DFT-r2SCAN run on MnGa4O8 (space group C2/m), (20-1) surface finished: ionization energy = 8.2 eV
DFT-r2SCAN run on Mg7SiN6 (space group Ibam), (112) surface finished: ionization energy = 3.5 eV
DFT-r2SCAN run on Nb₂Ba₄O₉ (space group P3̄c1), (0001) slab finished: ionization energy = 2.0 eV
DFT-r2SCAN run on Ba4In2O7 (space group P21/c), (100) surface finished: ionization energy = 4.9 eV
DFT-r2SCAN run on Ga₄CaO₇ (space group C2/c), (111) slab finished: ionization energy = 6.3 eV
r²SCAN+U run on CaNdCoO4 (space group I4mm), (110) surface, no spin (remark: 4f levels left out) finished: ionization energy = 5.6 eV
r²SCAN+rVV10 run on Al₂Mg₂Se₅ (space group P3̄m1), (0001) slab finished: ionization energy = 5.2 eV
DFT-r2SCAN run on LaRbSe₄ (space group P4/nbm), (001) slab finished: ionization energy = 1.7 eV
DFT-r2SCAN run on anatase-type zirconia, (101) slab finished: ionization energy = 7.5 eV
DFT-r2SCAN run on SrZnOSe (space group P63mc), (10-10) surface finished: ionization energy = 5.1 eV
DFT-r2SCAN run on MgHg3S4 (space group P-43m), (100) surface finished: ionization energy = 6.0 eV
r²SCAN+U run on AlMnSbO₅ (space group Pbam), (201) slab finished: ionization energy = 5.5 eV
r²SCAN+rVV10 run on BaCdAsF (space group P4/nmm), (102) surface finished: ionization energy = 3.5 eV
DFT-r2SCAN run on RbCO₂N₄ (space group C2/c), (113̄) slab finished: ionization energy = 5.3 eV
DFT-r2SCAN run on BaPo (space group Fm-3m), (100) surface finished: ionization energy = 4.4 eV
DFT-r2SCAN run on GaFeMgO₄ (space group P4₁22), (110) slab finished: ionization energy = 4.9 eV
DFT-r2SCAN run on 2H-NbLiS₂, (0001) slab finished: ionization energy = 2.1 eV
DFT-r2SCAN run on lanthanum phosphate (space group P2₁/c), (011) slab finished: ionization energy = 7.2 eV
DFT-r2SCAN run on GeW2O8 (space group P2/c), (011) surface finished: ionization energy = 9.2 eV
DFT-r2SCAN run on Y2IrO6 (space group P21/c), (10-2) surface finished: ionization energy = 6.5 eV
r²SCAN+rVV10 run on Hg2ReO5 (space group P-1), (11-1) surface finished: ionization energy = 7.4 eV
DFT-r2SCAN run on CuMg2AlSe4 (space group Pmn21), (110) surface finished: ionization energy = 5.4 eV
r²SCAN+rVV10 run on silicon diselenide (space group P2₁/c), (001) slab finished: ionization energy = 6.0 eV
r²SCAN+rVV10 run on TaI₂Br₂ (space group Immm), (011) slab finished: ionization energy = 6.0 eV
DFT-r2SCAN run on lithium cyanamide (space group I4/mmm), (101) slab finished: ionization energy = 4.7 eV
DFT-r2SCAN run on wurtzite-stannite HgCu₂SiS₄, (010) slab finished: ionization energy = 5.3 eV
DFT-r2SCAN run on Cu₃YTe₃ (space group R3̄), (0001) slab finished: ionization energy = 4.9 eV
DFT-r2SCAN run on MgBiO₃ (space group P2₁/c), (010) slab finished: ionization energy = 6.4 eV
DFT-r2SCAN run on hexagonal diamond Si (space group P63/mmc), (21-30) surface finished: ionization energy = 5.1 eV; vs observed: Si (Fd-3m): ionisation energy 5.1 eV (sum of gap and electron affinity)
r²SCAN+rVV10 run on GaScZnO₄ (space group P4₃22), (110) slab finished: ionization energy = 6.1 eV
r²SCAN+rVV10 run on Be₂CdMgSe₄ (space group I4̄2m), (102) slab finished: ionization energy = 6.1 eV
DFT-r2SCAN run on AlKTe₂ (space group I4/mcm), (110) slab finished: ionization energy = 3.4 eV